Simulation summary

CuI2O6 [P2_1/m] by a test of r²SCAN+rVV10's magnetic order (no splitting calculated) (remark: not an altermagnet) -> HSE06-calculated average altermagnetic (AM) splitting of opposite-spin bands 0.000 eV
FeS2Cl5 [P1] by a test of r²SCAN's magnetic order (no splitting calculated) (remark: not an altermagnet) -> HSE06-calculated average altermagnetic (AM) splitting of opposite-spin bands 0.000 eV
mcbirneyite (V2Cu3O8) by a test of r²SCAN+U's magnetic order (no splitting calculated) (remark: not an altermagnet) -> HSE06-calculated average altermagnetic (AM) splitting of opposite-spin bands 0.000 eV
NiTlP3O9 [R3] by a test of r²SCAN+U's magnetic order (no splitting calculated) (remark: not an altermagnet) -> HSE06-calculated average altermagnetic (AM) splitting of opposite-spin bands 0.000 eV